crystal, space group, case, functional, remark, result
CH2CCCHCH2CHC* → CCHCH2CHC* + CH2C* on Ir(111), -, -, harmonic transition-state theory on r²SCAN+rVV10//rev-vdW-DF2, the same calculation in rev-vdW-DF2 missed its lab check on barriers, "log10(kf/s⁻¹) at 200 °C 5.3; log10(kf/s⁻¹) at 300 °C 6.7; log10(kf/s⁻¹) at 400 °C 7.7; common logarithm of the rate constant of the back reaction in s⁻¹ per site, at 300 °C and unit coverages -3.8"
carbon-depositing step CH2C(O)CHC(C)O* → CH2C(O)CHCO* + C* on the (0001) face of ruthenium, -, -, rev-vdW-DF2, this method missed its lab check, activation energy from the adsorbed reactant 0.82 eV
amorphous InGaZnO4, -, "O atom (bonded to 2 In and 2 Ga; 3.06 Å from the defect) at an O vacancy (charge 0; the missing O was bonded to 1 In, 1 Ga and 1 Zn; nearest metals In at 1.4 Å, Ga at 1.6 Å, Zn at 2.3 Å, Zn at 2.8 Å and Zn at 3.0 Å)", r2SCAN, such values missed their lab check; a learned potential made the glass, ¹⁷O NMR quadrupolar coupling parameter C_Q -1.90 MHz; asymmetry parameter of the nuclear quadrupole interaction 0.58
the aqueous equilibrium [Ru(H2O)6]³⁺ + CH2N5⁻ ⇌ [Ru(CH3N5)(OH)(H2O)4]²⁺ + H2O, -, "ligand, in any protonation state: 5-aminotetrazolate", PBE0-D3(BJ)/SMD//B3LYP-D4 with 12 explicit outer waters, the same calculation in ωB97M-V/SMD missed its lab check; the method's mean absolute error on like measurements is 2.2 log units, log K for binding at 25 °C 12.6
bare Pt(111), -, "butanethiol adsorbed, 1.07 nm² cell, gas at 10 Pa", transition-state theory on optB88-vdW//r²SCAN+rVV10, not checked against measurements; its electronic state is in doubt, "log₁₀ of the equilibrium fractional surface coverage of the undissociated molecule at 250 °C, reactions excluded 0.0"
SiH2Cl2 surface species on ScSi(010) with Sc and Si in the topmost layer (axis lengths c < a < b), -, -, r²SCAN+rVV10//rev-vdW-DF2, "the same calculation in rev-vdW-DF2 missed its lab check; some starts fell apart, so it may be short-lived", "surface binding energy of the adsorbate, Eb (negative if bound) -2.38 eV; formation energy w.r.t. HCl(g) + SiH4(g) + H2(g) -4.04 eV"
CH* → C* + H* on the Si-terminated (111) surface of CoSi2, -, -, harmonic transition-state theory on rev-vdW-DF2, this method missed its lab check on barriers; the surface itself rearranges, "log10(kf/s⁻¹) at 200 °C 1.2; log10(kf/s⁻¹) at 300 °C 3.4; log10(kf/s⁻¹) at 400 °C 4.9; common logarithm of the rate constant of the back reaction in s⁻¹ per site, at 300 °C and unit coverages 7.5"
"adsorption structure of Si2Cl6 on bare, non-hydroxylated α-Al2O3(0001)", -, "undissociated, 0.73 molecules/nm²", r²SCAN+rVV10, "at best metastable, as a reacted form is lower in r2SCAN+rVV10", E_def(surface) 0.15 eV; molecular deformation energy on adsorption 0.17 eV; interaction energy of the deformed adsorbate and surface -1.33 eV; non-local van der Waals contribution to the adsorption energy -0.53 eV
Si1 Y1, No. 63, "interstitial Si (Si_i), non-split, open-site interstitial, lowest E_f of those found", PBEsol + dilute-defect thermodynamics, not checked against measurements, "effective defect formation energy E_f,eff from the local Arrhenius slope of concentration at 300 °C, stoichiometric compound 2.86 eV; effective defect formation energy E_f,eff from the local Arrhenius slope of concentration at 300 °C, off-stoichiometric with 0.2 at.% excess Si 1.60 eV; effective defect formation energy E_f,eff from the local Arrhenius slope of concentration at 300 °C, off-stoichiometric with 0.2 at.% excess Y 5.16 eV"
exchange reaction SiCl(CH3)3(g) + AlH3(g) → SiHCl(CH3)2(g) + AlH2(CH3)(g), -, -, CCSD(T)//ωB97X-D3(BJ), not checked against measurements, ΔHr(T = 298 K) 8.2 kJ mol⁻¹
α-AlF3(01-12) (CN = 5 site), -, "reaction Al* + F* + Ga(NMe2)3(g) → Al(NMe2)* + GaF(NMe2)2(g) at a top Al atom (originally bonded to 5 F), A = 1.92 nm² per surface cell", rev-vdW-DF2//r²SCAN+rVV10, not checked against measurements; a state may be metastable, energy change on ligand uptake 0.47 eV
As1 Ga1, -, "N at an interstitial site (N_i), charge 0, spin 1/2, about C2v symmetry, nucleus: Ga with 4 As at 2.41 to 2.44 Å, 2.41 Å from the atom with the most spin, mean of 2 alike", HSE06, -, integrated spin magnetization in the atom's Voronoi volume 0.002 electrons; spin-up minus spin-down s occupation in the atom's PAW sphere -0.004 electrons; site-projected net spin of p character (PAW sphere) -0.014 electrons; atomic d spin population ρd (PAW sphere) 0.010 electrons
dissociation of gaseous W(OH)4 into W(OH)3 and OH, -, -, r²SCAN-D4//ωB97X-D3(BJ), not checked against measurements; a ground state's spin is unsure, bond dissociation energy (BDE) at 0 K 4.44 eV
gas-phase reaction Si(NMe2)3(OSiH3) → Si(NMe2)2(OSiH3) + NMe2, -, -, CCSD(T)//PBE0-D3(BJ), not checked against measurements, bond-breaking enthalpy at 298 K 423.6 kJ mol⁻¹
parallel bilayer of CdI2-type ZnCl2 on H-MoTe2 in AbA AbC stacking, -, "bottom-up stacking notation, uppercase anions, strained into a commensurate 1×1 cell", LDA, not checked against measurements, energy with respect to AbA BcA stacking 46.46 meV per unit cell; van der Waals gap (distance between facing atomic planes) 3.873 Å; potential step (top vacuum minus bottom vacuum) 70.8 mV
Si28B6P4O75 model of BPSG with three B and two P for every 14 Si, -, "reaction Si-O + H2O → Si-OH + H-O of one molecule with one Si-O bond, single reaction site chosen for low E_product, 1.65 Å bond, first shell of attacked Si: 4 O, of leaving O: 1 P and 1 Si, θ(Si–O–P) = 137°", r²SCAN on r²SCAN+rVV10 geometries, "barely checked against measurements; the glass is a bond-switching model; probably about 0.2 eV too low, to judge by coupled cluster on molecules", saddle-point energy (isolated molecule + pristine glass taken as zero) 0.84 eV; reaction barrier measured from the molecule's most stable state beside the bond 0.70 eV